DFT results

r²SCAN+rVV10 predicts that 4H-SiC(0001), with one H on each top Si atom, after adsorbing 4.1 HCl per nm² (in-plane supercell area: 0.98 nm2) (remark: a rebuilt layer, which a real surface needn't reach; from a provisional projection; on the hexagonally stacked one of this polytype's two terraces) has a pre-modification ⟨ICOHP(C–Si)⟩ over unbroken backbonds of outward-displaced surface C coordinated by 2 added H of -7.02 eV and a post-modification average ICOHP of the intact back-bonds to Si from a raised surface C coordinated to 2 added H of -7.09 eV.
binary-encounter-Bethe (BEB) theory on Hartree-Fock orbitals with an ωB97M-V threshold gives gaseous TaClBr4 (name: tetrabromochlorotantalum) (remark: not checked against measurements; Hartree-Fock's electronic state may differ from DFT's) a total electron-impact ionization cross section at 12 eV of 0.619 Å², a total electron-impact ionization cross section at 15 eV of 3.43 Å², a total electron-impact ionization cross section at 20 eV of 9.29 Å², a total electron-impact ionization cross section at 30 eV of 16.2 Å², a total electron-impact ionization cross section at 50 eV of 21.2 Å² and a total electron-impact ionization cross section at 70 eV of 21.7 Å².
r2SCAN gives Fe on B's site in cubic BAs [F-43m] (charge +1) an iron–arsenic distance for the 4 closest arsenic neighbors of 2.21 Å and a stretching force constant between iron and each of its 4 nearest arsenic atoms of 13.0 eV/Å².
ωB97M-V//ωB97X-D3(BJ) predicts that gaseous Zn(dmae)2 (name: bis(2-dimethylaminoethoxo)zinc) (remark: not checked against measurements; the ion is at best metastable; a dipole-bound anion wouldn't show in this basis) has an AEA of -0.51 eV.